Computed values

## TiRuTe (F4̄3m), (110) surface, 10.7 Å slab
PET-OMat-S (machine-learned potential) results
surface energy: 1.23 J/m²